| Crystal | Symmetry | System | Theory | Remark | Result | expt. |
|---|---|---|---|---|---|---|
| CsKPdI4 | Pmmm | - | HSE | - | volume 48 Å³/atom | - |
| V$_{2}$MoPd | P4/nmm | at the lattice parameters of V$_{2}$MoAu | r²SCAN | - | density of states within about 0.2 eV of the Fermi level 0.733 states/eV per atom | - |
| Ag$_{3}$PdNi | P2/m | at 16 gigapascals | r²SCAN | doubtful; without LO-TO splitting | highest zone-center phonon frequency 277 cm-1 | - |
| cesium titanium(IV) chloride | P$\bar{3}$m1 | - | WC | doubtful: it includes the strain energy of another functional's geometry | formation energy -1.9 eV/atom | Cs2TiCl6 (Fm-3m): formation enthalpy -1797 kJ/mol |
| TiHfC2 | R-3m | on the lattice of TiVC2 | GGA-PBEsol | without LO-TO splitting | highest zone-center phonon frequency 847 cm-1 | - |
| CsCaBr$_{2}$Cl | Cmmm | - | HSE | - | calculated band gap 5.9 eV | - |
| CsK$_{3}$AuCl$_{3}$ | Pm$\bar{3}$m | (111) biaxial strain, ε = +3% | DFT-LDA | - | volume 33 Å³/atom | - |
| Fe$_{7}$Al$_{2}$ | P$\bar{3}$m1 | +3.6% biaxial strain parallel to (0001), zero out-of-plane strain | optB88-vdW | - | density of states within about 0.2 eV of the Fermi level 0.752 states/eV per atom; spin polarisation near the Fermi level -25.96 %; largest spin moment on one atom 2.433 μB | - |